Si(100)-(2×1) with the dangling bond of each dimer atom saturated by H, band of the antisymmetric C-H stretch of CH3 bonded to O (4 modes per cell) at the reacting site after the step Si-H* + SiPh(OMe)3 → Si-SiPh(OMe)2* + MeOH, simulation cell of 1.2 nm² by rev-vdW-DF2 (remark: the product may have lower forms) => intensity-weighted average harmonic wavenumber 2978 cm^-1
cubic In2O3, gallium–nitrogen defect pair (Ga_In–N_O), charge +3, C1 symmetry, local vibrational mode: the only one, mainly a stretch of O-N by RPBE at r2SCAN's lattice (remark: its lab check passed, but had no case like this) => ω_harm 1371 cm^-1
zincite (ZnO), nitrogen–vacancy defect pair (N_O–v_Zn), charge -2, Cs symmetry, local vibrational mode: the highest of 3 by RPBE at r2SCAN's lattice (remark: its lab check passed, but had no case like this) => ω_harm 655 cm^-1
α-cristobalite SiO2(101) surface with 4.9 single silanol groups per nm², loss peak (mostly the Si-O stretch of O bonded to Hf and Si) in the infrared difference spectrum (after less before, reacting groups only, field normal to the surface, 20 cm-1 line width) of the step Hf-O-H* + Zr(NMe2)4 → Hf-O-Zr(NMe2)3* + HNMe2 (earlier: HfCl4 binds at O-H and loses Cl as HCl, then H2O replaces the grafted group's Cl with OH, releasing HCl (three times)), simulation cell of 1.6 nm² by r2SCAN+rVV10 (remark: such values missed their lab check in r2SCAN+rVV10; the product may have lower forms) => harmonic vibrational wavenumber ν̃ 1055 cm^-1
a-InGaZnO4 (6.9 OH/nm²), band of the O-H stretch of hydrogen-bonded OH bonded to two Zn (one mode per cell) at the reacting site before the step O-H* + O-AlCl2* → (O)2AlCl* + HCl (earlier: AlCl3 monomer binds at O-H and loses Cl as HCl), simulation cell of 1.2 nm² by r2SCAN+rVV10 (remark: such values missed their lab check in r2SCAN+rVV10; one small patch, and a learned potential made the glass; other bonds also changed, which the equation doesn't show) => harmonic vibrational wavenumber ν̃ 3651 cm^-1, harmonic wavenumber after deuteration (H → D) 2658 cm^-1
fluorinated monoclinic ZrO2(-111), with 18.0 F per nm², band of the Zr-F stretch of F bonded to two Zr (mixed with the antisymmetric Zr-F stretch of F bonded to three Zr; the lower in wavenumber of 2 such; 3 modes per cell), simulation cell of 1.3 nm² by rev-vdW-DF2 (remark: such values missed their lab check in r2SCAN+rVV10; less sure, as it couples to atoms that were held) => intensity-weighted average harmonic wavenumber 458 cm^-1
β-Si3N4(0001) with 6.0 NH2/nm² and 6.0 NH/nm², band of the bend of NH bonded to Mo and N (mixed with the motion of the slab's own bonds; the lower in wavenumber of 2 such; 2 modes per cell) at the reacting site after the step N-MoF5* + N2H4 → N-MoF4(NHNH2)* + HF (earlier: MoF6 binds at N-H and loses F as HF; one surface proton had also moved), simulation cell of 1.5 nm² by PBEsol (remark: such values missed their lab check in r2SCAN+rVV10; the product may have lower forms; less sure, as it couples to atoms that were held) => intensity-weighted average harmonic wavenumber 673 cm^-1
hexagonal GaN, phosphorus–gallium defect pair (P_N–Ga_i), charge +3, Cs symmetry, local vibrational mode: the 2nd highest of 3, in a phonon gap by RPBE at r2SCAN's lattice (remark: its lab check passed, but had no case like this) => ω_harm 438 cm^-1
hexagonal La2O3 (space group P-3m1, no. 164), hafnium–silicon defect pair (Hf_La–Si_La), charge +2, at a 4-fold site of O, C1 but nearly Cs symmetry, local vibrational mode: the 2nd highest of 4 found about its light atoms by HSE06 at r2SCAN's lattice (remark: its lab check passed, but had no case like this) => ω_harm 845 cm^-1
alpha-Ge, aluminum–fluorine defect pair (Al_Ge–F_i), at the measured lattice, charge 0, C1 but nearly Cs symmetry, local vibrational mode: the 2nd highest of 4, an asymmetric Ge-Al-Ge stretch by HSE06 (remark: the cell may be too small) => harmonic vibrational frequency (64-site supercell, single k-point) 412 cm^-1
hydroxylated α-Al2O3(0001) surface with 15.3 bridging OH groups per nm², band of the bend of OH bonded to two Al (mixed with the bend of OH bonded to two Al and Mo; the highest in wavenumber of 7 such; one mode per cell) at the reacting site before the step O-H* + (O)2MoF4* → (O)3MoF3* + HF (earlier: MoF6 binds at O-H and loses F as HF, then the grafted group loses F as HF to another O-H), simulation cell of 1.4 nm² by PBEsol (remark: such values missed their lab check in r2SCAN+rVV10) => harmonic vibrational wavenumber ν̃ 1054 cm^-1
Mo(110) (clean), band of the twist of CH2 bonded to two Mo and O (one mode per cell) at the reacting site after the step OMe* → H2C=O* + H* (earlier: OMe is adsorbed alone), simulation cell of 1.1 nm² by rev-vdW-DF2 (remark: such values missed their lab check in r2SCAN+rVV10; the product may have lower forms) => harmonic vibrational wavenumber ν̃ 1060 cm^-1
ferroelectric orthorhombic HfO2, lanthanum–hydrogen defect pair (La_Hf–H_i), charge 0, C1 symmetry, local vibrational mode: the highest of 2, mainly a stretch of O-H by PBEsol at r2SCAN's lattice => ω_harm 3357 cm^-1
4H-SiC (space group P63mc), C on Si's site next to Sc on Si's site, 4H polytype, charge -1, C1 symmetry, local vibrational mode: the highest of 5, mostly of atoms other than the defect's C, in a phonon gap by r2SCAN (remark: its lab check passed, but had no case like this) => ω_harm 714 cm^-1, harmonic vibrational frequency (96-site supercell, single k-point) 713 cm^-1, ω_harm (¹²C → ¹³C at the defect's C) 713 cm^-1, harmonic frequency with one ¹²C atom 1.65 Å from the defect's C replaced by ¹³C 700 cm^-1
zinc-blende GaAs, arsenic–beryllium defect pair (As_Ga–Be_Ga), charge 0, Cs symmetry, local vibrational mode: the 3rd highest of 3 by RPBE at r2SCAN's lattice => harmonic vibrational frequency (64-site supercell, single k-point) 487 cm^-1
molybdenite (MoS2) (space group P63/mmc, no. 194), chlorine–hydrogen defect pair (Cl_S–H_i), 2H polytype, at the measured lattice, charge -1, Cs symmetry, local vibrational mode: the 3rd highest of 4 by PBEsol => harmonic vibrational frequency (72-site supercell, single k-point) 768 cm^-1